DFT results

TiRh₂Al₈ in Immm, neutral Al vacancy (VAl) (next to 7 Al, 3 Rh and 1 Ti), 33-atom cell
functional: HSE06
electronic density of states near the Fermi level (within about 0.4 eV): 0.326 states/eV per atom

Pt₅AlSn in P4/mmm, neutral Pt self-interstitial (Ptᵢ), 28-atom cell, from the pure elements
functional: r2SCAN
defect formation energy: 0.37 eV

ordered Mg₀.₅Hg₀.₅S in R3̄m, neutral Mg-on-Hg antisite (MgHg), 28-atom cell
functional: DD-r²SCANH
theoretical width of the largest electronic gap close to E_F: 2.828 eV
theoretical E_gap (HOMO-LUMO): 2.828 eV

AgInGa₅ in P4/mmm, Mg on the Ag site (MgAg), 1 in 8
functional: r2SCAN
lattice parameter a: 4.071 Å
cell parameter along the c axis: 8.319 Å
average nearest-neighbor distance at the 12-coordinate dopant site: 2.904 Å
change in average atomic volume: 0.188 %

PbFCl-type cerium oxychloride in P4/nmm, (100) surface, 4.0 Å film
functional: MS0
total magnetic moment per atom: 0.33 μ_B/atom

LaIn2Sn in P4/mmm, Zn substituting for In, 1 in 16
functional: PBEsol
electronic density of states near the Fermi level (within about 0.4 eV): 0.502 states/eV per atom

chalcopyrite copper indium sulfide, Ga on the In site (GaIn), 25% Ga
functional: HSE06
lattice parameter a: 5.504 Å
average nearest-neighbor distance at the 4-coordinate dopant site: 2.314 Å
change in average atomic volume: -3.028 %

B₆C in R3̄m, Ga on the C site (GaC), 12.5% Ga
functional: r2SCAN
electronic density of states near the Fermi level (within about 0.4 eV): 0.068 states/eV per atom

LaCuO₃ in Pbcm, (100) surface, 8.0 Å film
functional: HSE06
surface energy per unit area: 0.79 J/m^2

TiZn in P4/mmm, Ta on the Ti site (TaTi), 1 in 16
functional: r2SCAN
lattice parameter a: 2.839 Å
cell parameter along the c axis: 3.777 Å
average nearest-neighbor distance at the 12-coordinate dopant site: 2.791 Å
change in average atomic volume: 0.114 %

Pt4GaSn in P4/mmm, neutral Pt-on-Sn antisite, 24-atom cell, from the pure elements
functional: HSE06
remark: doubtful: it includes the strain energy of another functional's geometry
defect formation energy: 2.81 eV

Mg3YScCo2 in C2/m
functional: PBEsol
V/N: 19.9 Å^3/atom

Ba₈As₄SeS in F4̄3m
functional: SCAN0
remark: doubtful: it includes the strain energy of another functional's geometry
E_mix (ref. Ba₄As₂S and Ba₄As₂Se, both Fd3̄m): 0.846 meV atom⁻¹

WMo2Ge3Si3 in Cm, neutral Mo vacancy (next to 6 Ge and 4 Si), 27-atom cell
functional: r2SCAN
electronic density of states near the Fermi level (within about 0.4 eV): 0.162 states/eV per atom

Zr₃Ti₂Sb₃ in P6₃/mcm, W on the Ti site (WTi), 1 in 8
functional: OFR2
electronic density of states near the Fermi level (within about 0.4 eV): 0.882 states/eV per atom

Ba2LaPd4Sn3 in C222
functional: optPBE-vdW
electronic density of states near the Fermi level (within about 0.4 eV): 0.632 states/eV per atom

VPt8, (110) film, about 12 Å thick
functional: v2-sregTM
electronic density of states near the Fermi level (within about 0.2 eV): 1.060 states/eV per atom

Zr₆VNiO₂ in Amm2
functional: r2SCAN
formation energy per atom: -1.29 eV atom⁻¹

Sr2Zn3O5 in Immm, neutral O vacancy (site 2 of 3), 50-atom cell
functional: HSE06
theoretical width of the largest electronic gap close to E_F: 1.098 eV
theoretical E_gap (HOMO-LUMO): 1.098 eV

CsTl₄I₅ in Immm, (001) surface, 12.5 Å film
functional: r2SCAN
surface energy per unit area: 0.15 J/m^2

BaSrCoWO6 in F-43m, neutral O interstitial, 40-atom cell
functional: r2SCAN
remark: not the ground state
largest displacement magnitude among host-lattice atoms: 0.567 Å

AgCuAu₂Sn₂ in C2/m
functional: rev-vdW-DF2
electronic density of states near the Fermi level (within about 0.4 eV): 0.311 states/eV per atom

Y₂CuSe in P2₁/m
functional: r²SCAN+SOC
electronic density of states near the Fermi level (within about 0.4 eV): 0.606 states/eV per atom

SbH4Br in P4/nmm
functional: r²SCAN+D3(BJ)
formation energy per atom: 0.04 eV atom⁻¹